Computed values

When Ga on As's site next to a vacancy of As in zinc-blende GaAs in F-43m (charge 0, spin 1/2, about C1 symmetry, nucleus: As with 4 Ga at 2.45 to 2.47 Å, 4.21 Å from the atom with the most spin) is calculated with PBEsol on HSE06 geometries (remark: the sign means little, as η is near 1), the ⁷⁵As NQCC is 14.3 MHz.